Task: estimate the Boltzmann equation in r2SCAN result for Ho2C2Te (C2/m) (temperature: 300, grain: 20).
Answer: mean width of the phonons, as a share of their frequency, at 300 K by the Boltzmann equation in r2SCAN 1.58 % and share of the lattice thermal conductivity that is tunnelling between modes at 300 K by the Boltzmann equation in r2SCAN 1.00 %

Task: estimate the r2SCAN meta-GGA result for the (11-1) face of Ga2Si2O7 (C2/c).
Answer: surface energy 0.88 J/m2